Simulation summary

| Formula | Space group | Method | ΔHf [eV/atom] |
|---|---|---|---|
| Ti3Ru2Sn3 | P-62m | r2SCAN | -0.4 |